SnTaBa<sub>2</sub>O<sub>6</sub> (P4/mmm, tetragonal), +1.5% [110] uniaxial strain; MACE-MPA-0 (machine-learned potential); ΔE vs. the undeformed cell: 1.927 meV atom⁻¹; σ (uniaxial, tension positive): 2.726 GPa